First-principles data

an N dangling bond (backed by three Ga) near the interface of Al2O3 on Al0.25Ga0.75N(0001), 1.0 Å into the Al0.25Ga0.75N from interface 2, the N face, (000-1), of Al0.25Ga0.75N against Al2O3, total charge 0, reaction: N• + H2 → N-H + H | r2SCAN (remark: one path at one site in one model; a doubtful saddle; no saddle lies above both ends; the start was held apart, and is no minimum; not checked against measurements) | activation barrier in the forward direction: 0.00 eV
regular network O atom close to the interface of amorphous HfO2 on amorphous In2O3, 5.4 Å into the amorphous HfO2 from interface 1, total charge +1, reaction: O-H → H on another O, sought towards the channel's middle | r2SCAN (remark: one path at one site in one model; not checked against measurements) | activation barrier in the forward direction: 0.43 eV | reverse activation energy: 0.78 eV | reaction energy: -0.35 eV
Si DB backed by three Si atoms near the Si(001)/Al2O3 interface, 0.9 Å into the Si from interface 1, the upper (001) face of Si against Al2O3, total charge 0, reaction: Si-H + H′2 → Si-H′ + HH′ | r2SCAN+rVV10 (remark: one path at one site in one model; more than one step, with one saddle converged; the same calculation in HSE06 missed its lab check) | activation barrier in the forward direction: 1.61 eV | reverse activation energy: 1.61 eV
regular network O atom close to the interface of amorphous HfO2 on amorphous InGaZnO4, 0.0 Å into the amorphous HfO2 from interface 1, total charge +1, reaction: O-H → H on another O, sought towards the channel's middle | HISS (remark: one path at one site in one model; may include a change elsewhere in the stack; not checked against measurements) | activation barrier in the forward direction: 0.47 eV | reverse activation energy: 0.37 eV | reaction energy: 0.10 eV
a Si dangling bond (backed by two C and one N) near the interface of nitrided SiO2 on 4H-SiC(11-20), 0.6 Å into the 4H-SiC from interface 2, total charge 0, reaction: Si-H → H in one of that atom's back bonds | r2SCAN (remark: one path at one site in one model; the same calculation in HSE06 missed its lab check) | activation barrier in the forward direction: 3.08 eV | reverse activation energy: 0.38 eV | reaction energy: 2.70 eV
near-interface V_O, a-Al2O3 on bixbyite In2O3(001), 0.1 Å into the bixbyite In2O3 from interface 2, total charge 0, reaction: the O vacancy + H2 → 2 H on its cations | r2SCAN+rVV10 (remark: one path at one site in one model; may include a change elsewhere in the stack; more than one step, with one saddle converged; not checked against measurements) | activation barrier in the forward direction: 0.89 eV | reverse activation energy: 1.63 eV
threefold-coordinated N with a dangling bond (bonded to three Ga) near Si3N4/GaN interfaces on polar GaN faces, 0.9 Å into the GaN from interface 2, the N face, (000-1), of GaN against Si3N4, total charge 0, reaction: N• + H2 → N-H + H | r2SCAN (remark: one path at one site in one model; the released atom ends up bonded, not free; an end point may not be fully relaxed; not checked against measurements) | activation barrier in the forward direction: 0.26 eV | reverse activation energy: 0.86 eV | reaction energy: -0.60 eV
an N dangling bond (backed by three Ga) near the interface of SiO2 on the polar faces of GaN, 0.8 Å into the GaN from interface 2, the N face, (000-1), of GaN against SiO2, total charge 0, reaction: N• + H2 → N-H + H | r2SCAN+rVV10 (remark: one path at one site in one model; the reactants have a lower arrangement; not checked against measurements) | activation barrier in the forward direction: 0.03 eV | reaction energy: -0.64 eV
vacant O site near the boundary between non-crystalline SiO2 and non-crystalline InGaZnO4 (model 2), 1.8 Å into the amorphous SiO2 from interface 1, total charge 0, reaction: Si-Si + HF → Si-F + H-Si | HSE06 (remark: one path at one site in one model; may include a change elsewhere in the stack; the reactants have a lower arrangement; not checked against measurements) | activation barrier in the forward direction: 1.05 eV | reaction energy: -2.74 eV
As dangling bond with mixed Al/Ga/In back bonds (one of each) near the As-terminated In0.5Ga0.5As(001)/Al2O3 interface, 1.0 Å into the In0.5Ga0.5As from interface 2, the lower As-terminated (001) face of In0.5Ga0.5As against Al2O3, total charge 0, reaction: As• + H2 → As-H + H | HSE06 (remark: one path at one site in one model; the dangling bond's spin starts on another atom; the released atom ends up bonded, not free; not checked against measurements) | activation barrier in the forward direction: 0.89 eV | reverse activation energy: 0.12 eV | reaction energy: 0.77 eV
regular Zn-O bond near the a-HfO2/a-In3GaZn2O8 interface, 0.9 Å into the amorphous HfO2 from interface 1, total charge 0, reaction: Zn-O + H2 → Zn-H + H-O | HISS (remark: one path at one site in one model; the bonds that change differ from those named; not checked against measurements) | activation barrier in the forward direction: 1.25 eV | reverse activation energy: 1.21 eV | reaction energy: 0.04 eV
O vacancy near the SiO2/strained-Si0.75Ge0.25(001) interface, strain set by Si, 5.7 Å into the amorphous SiO2 from interface 1, total charge 0, reaction: Si-Si + H2 → Si-H + H-Si | HISS (remark: one path at one site in one model; not checked against measurements) | activation barrier in the forward direction: 1.80 eV | reverse activation energy: 3.99 eV | reaction energy: -2.19 eV
O vacancy near the Al2O3/Ga-terminated GaAs(001) interface, 0.1 Å into the amorphous Al2O3 from interface 1, the upper cation-terminated (001) face of GaAs against Al2O3, total charge 0, reaction: the O vacancy + H2 → 2 H on its cations | HSE06 (remark: one path at one site in one model; not checked against measurements) | activation barrier in the forward direction: 0.30 eV | reverse activation energy: 1.40 eV | reaction energy: -1.10 eV
V_O defect in the interface region of a-Al2O3 on a-InGaZnO4, 1.4 Å into the amorphous Al2O3 from interface 2, total charge 0, reaction: the O vacancy + H2 → 2 H on its cations | r2SCAN (remark: one path at one site in one model; not checked against measurements) | activation barrier in the forward direction: 1.29 eV | reverse activation energy: 1.96 eV | reaction energy: -0.68 eV
oxygen vacancy near the Al2O3/GaN(0001) interface, 0.8 Å into the amorphous Al2O3 from interface 1, the Ga face, (0001), of GaN against Al2O3, total charge 0, reaction: the O vacancy + H2 → 2 H on its cations | HISS (remark: one path at one site in one model; not checked against measurements) | activation barrier in the forward direction: 1.34 eV | reverse activation energy: 2.37 eV | reaction energy: -1.03 eV
Si DB backed by three Si atoms near the Si(001)/Si2N2O interface, 1.0 Å into the Si from interface 2, total charge -1, reaction: Si-H + H in a bond of the channel → bare Si + H2 | HSE06 (remark: one path at one site in one model; the bonds that change differ from those named; this method missed its lab check) | activation barrier in the forward direction: 2.01 eV
an O vacancy near the interface of amorphous Al2O3 on amorphous In3GaZn2O8, 1.7 Å into the amorphous In3GaZn2O8 from interface 2, total charge +1, reaction: H in the O vacancy → the vacancy + H on a nearby anion | HSE06 (remark: one path at one site in one model; not checked against measurements) | activation barrier in the forward direction: 1.65 eV | reverse activation energy: 1.75 eV | reaction energy: -0.09 eV
vacant O site near the interface of orthorhombic-phase HfO2(100) on amorphous SiO2, 0.7 Å into the orthorhombic HfO2 from interface 1, total charge +1, reaction: H in the O vacancy → the vacancy + H on a nearby anion | HSE06 (remark: one path at one site in one model; not checked against measurements) | activation barrier in the forward direction: 3.10 eV | reverse activation energy: 0.37 eV | reaction energy: 2.73 eV
V_O defect in the interface region of a-Al2O3 on a-InGa3Zn2O8, 1.1 Å into the amorphous InGa3Zn2O8 from interface 1, total charge 0, reaction: the O vacancy + H2 → 2 H on its cations | HSE06 (remark: one path at one site in one model; not checked against measurements) | activation barrier in the forward direction: 0.69 eV | reverse activation energy: 1.66 eV | reaction energy: -0.98 eV
SiO2 on Si(001), Si dangling bond (backed by three Si, a model of the Pb1 centre) near the interface, 0.6 Å into the Si from interface 2, total charge 0, reaction: Si-H + H2O → Si-OH + H2 | r2SCAN+rVV10 (remark: one path at one site in one model; not checked against measurements) | activation barrier in the forward direction: 1.50 eV
unsaturated bond on a Ge atom bonded to three O atoms, close to the interface of GeO2 on Ge(001), 3.7 Å into the amorphous GeO2 from interface 2, total charge 0, reaction: Ge-H + H2O → Ge-OH + H2 | r2SCAN (remark: one path at one site in one model; not checked against measurements) | activation barrier in the forward direction: 2.21 eV
Si dangling bond back-bonded to three N atoms near the interface of Si3N4 on the polar faces of Al0.25Ga0.75N, 5.1 Å into the amorphous Si3N4 from interface 2, the N face, (000-1), of Al0.25Ga0.75N against Si3N4, total charge 0, reaction: Si• + HF → Si-F + H | HSE06 (remark: one path at one site in one model; the start was held apart, and is no minimum; a higher saddle may be missing; more than one step, with one saddle converged; the path dips below its start; not checked against measurements) | activation barrier in the forward direction: 0.34 eV
Si dangling bond back-bonded to two Si atoms and one O atom near the interface of the HfO2/nitrided SiO2/Si(001) stack, 0.4 Å into the Si from interface 1, the upper (001) face of Si against SiO2, total charge 0, reaction: Si• + H2 → Si-H + H | r2SCAN+rVV10 (remark: one path at one site in one model; the released atom ends up bonded, not free; the same calculation in HSE06 missed its lab check) | activation barrier in the forward direction: 0.84 eV
an O vacancy near the interface of Si4O5N2 on Si(001), 1.9 Å into the amorphous Si4O5N2 from interface 1, total charge 0, reaction: Si-Si + H2 → Si-H + H-Si | r2SCAN (remark: one path at one site in one model; not checked against measurements) | activation barrier in the forward direction: 1.77 eV | reverse activation energy: 2.12 eV | reaction energy: -0.35 eV
an O vacancy near the interface of HfO2/SiO2 on Si0.75Ge0.25(001) strained to Si, 0.3 Å into the Si0.75Ge0.25 from interface 1, the upper (001) face of Si0.75Ge0.25 against SiO2, total charge 0, reaction: Si-Si + HF → Si-F + H-Si | r2SCAN+rVV10 (remark: one path at one site in one model; not checked against measurements) | activation barrier in the forward direction: 1.17 eV | reverse activation energy: 1.67 eV | reaction energy: -0.51 eV
regular network O atom close to the interface of amorphous HfO2 on amorphous InGa3Zn2O8, 1.0 Å into the amorphous HfO2 from interface 1, total charge +1, reaction: O-H → H on another O, sought towards the channel's middle | HISS (remark: one path at one site in one model; not checked against measurements) | activation barrier in the forward direction: 0.24 eV | reverse activation energy: 0.44 eV | reaction energy: -0.20 eV
an O vacancy near the interface of amorphous HfO2 on amorphous InGaZn4O7, 6.6 Å into the amorphous InGaZn4O7 from interface 2, total charge +1, reaction: H in the O vacancy → the vacancy + H on a nearby anion | HISS (remark: one path at one site in one model; an end point may not be fully relaxed; the path dips below its start; not checked against measurements) | activation barrier in the forward direction: 1.39 eV
Ga dangling bond back-bonded to three N atoms near the interface of SiO2 on the polar faces of Al0.25Ga0.75N, 0.6 Å into the Al0.25Ga0.75N from interface 1, the metal face, (0001), of Al0.25Ga0.75N against SiO2, total charge 0, reaction: Ga• + H2 → Ga-H + H | HSE06 (remark: one path at one site in one model; the H2 is bound to the site; the released atom ends up bonded, not free; not checked against measurements) | activation barrier in the forward direction: 1.07 eV | reverse activation energy: 0.97 eV | reaction energy: 0.09 eV
silicon dangling bond backed by one germanium, one oxygen and one silicon atom near the interface of HfO2/SiO2 on Si0.5Ge0.5(001) strained to the silicon lattice, 0.7 Å into the Si0.5Ge0.5 from interface 1, the upper (001) face of Si0.5Ge0.5 against SiO2, total charge 0, reaction: Si• + H2O → Si-OH + H | HSE06 (remark: one path at one site in one model; the molecule starts bonded to another atom; the released atom ends up bonded, not free; not checked against measurements) | activation barrier in the forward direction: 2.03 eV
vacant O site near the interface of orthorhombic-phase Hf0.5Zr0.5O2(100) on amorphous SiO2, 1.8 Å into the amorphous SiO2 from interface 1, total charge 0, reaction: Si-Si + H2 → Si-H + H-Si | HSE06 (remark: one path at one site in one model; may include a change elsewhere in the stack; not checked against measurements) | activation barrier in the forward direction: 2.36 eV